Computed values

1. boron oxyfluoride (BOF) (Pmn21, No. 31), (100) surface plane: r²SCAN+D4 surface energy per unit area 0.2 J/m2
2. HLuSe (P-6m2, No. 187), (11-22) surface plane: r²SCAN+rVV10 surface energy per unit area 1.3 J/m2
3. CsP2Pd2 (I4/mmm, No. 139), (103) surface plane: PBE (remark: perhaps lowered by a distortion) surface energy per unit area 0.4 J/m2
4. LiRuGe (R-3m), (0001) surface: r2SCAN surface energy per unit area 0.2 J/m2
5. BaGa2H2 (P-3m1, No. 164), (01-11) surface plane: r²SCAN+rVV10 surface energy per unit area 0.9 J/m2
6. HfOsP (P-62m, No. 189), (11-21) surface plane: r2SCAN surface energy per unit area 1.6 J/m2
7. LaMg2PdSi (I4/mmm, No. 139), (001) surface plane: r2SCAN surface energy per unit area 0.6 J/m2
8. osmium diantimonide (OsSb2) (Pnnm, No. 58), (110) surface plane: r²SCAN+rVV10 surface energy per unit area 1.6 J/m2
9. Ga4Ta (Im-3m, No. 229), (110) surface plane: r2SCAN surface energy per unit area 0.7 J/m2
10. C2Te2Th2Tl (P21/c, No. 14), (100) surface plane, alternative slab cut: r²SCAN+rVV10 surface energy per unit area 0.6 J/m2
11. HoPdGe (Imm2), (010) surface: r2SCAN surface energy per unit area 1.5 J/m2
12. CoSbS (P21/c), (100) surface, no spin: r²SCAN+rVV10 surface energy per unit area 0.8 J/m2
13. As6Mo4Rb3W2 (I4/mmm, No. 139), (001) surface plane: r2SCAN surface energy per unit area 0.3 J/m2
14. delta-tantalum nitride, (111) surface plane: r²SCAN+rVV10 (remark: perhaps lowered by a distortion) surface energy per unit area 2.2 J/m2
15. LuSbZr (I4/mmm, No. 139), (001) surface plane: r²SCAN+rVV10 surface energy per unit area 1.1 J/m2
16. ThP2 (Fm-3m), (311) surface: r²SCAN+rVV10 surface energy per unit area 0.2 J/m2
17. La4NNi (Cmc21, No. 36), (010) surface plane: r2SCAN surface energy per unit area 0.6 J/m2
18. Ba2O6RhTa (P4/mmm, No. 123), (102) surface plane: r2SCAN surface energy per unit area 1.3 J/m2
19. B2 TiZn (Pm-3m), (211) surface: r²SCAN+rVV10 surface energy per unit area 2.4 J/m2
20. La7Ni9 (Pm-3m, No. 221), (110) surface plane, NM calculation: r2SCAN surface energy per unit area 0.7 J/m2
21. MgCuAs (F-43m), (100) surface: r2SCAN surface energy per unit area 0.9 J/m2
22. LaPt (Cmcm, No. 63), (010) surface plane: r²SCAN+rVV10 surface energy per unit area 1.0 J/m2
23. CoSiTh (I41md, No. 109), (112) surface plane: r²SCAN+rVV10 surface energy per unit area 1.6 J/m2
24. Cs2I4Yb (I4/mmm, No. 139), (114) surface plane: r²SCAN+rVV10 (remark: perhaps lowered by a distortion) surface energy per unit area 0.3 J/m2
25. BiHgK (P63/mmc, No. 194), (0001) surface plane, alternative slab cut: r²SCAN+rVV10 surface energy per unit area 0.6 J/m2
26. Fe2SiTi (Fm-3m, No. 225), (110) surface plane, NM calculation: r2SCAN surface energy per unit area 3.0 J/m2
27. MgPdPt (Cmmm), (100) surface: r2SCAN surface energy per unit area 1.6 J/m2
28. Au2Hf4NaRh3 (P4/mmm, No. 123), (001) surface plane: r2SCAN surface energy per unit area 0.6 J/m2
29. CrN3Th2 (Immm, No. 71), (001) surface plane: r2SCAN surface energy per unit area 1.5 J/m2
30. LaAu (Pm-3m), (100) surface: PBE (remark: perhaps lowered by a distortion) surface energy per unit area 0.9 J/m2
31. antifluorite diiridium phosphide, (100) surface plane: PBE surface energy per unit area 1.8 J/m2
32. Ba3Ca2LaSi3 (P4/nmm, No. 129), (001) surface plane: PBE surface energy per unit area 0.4 J/m2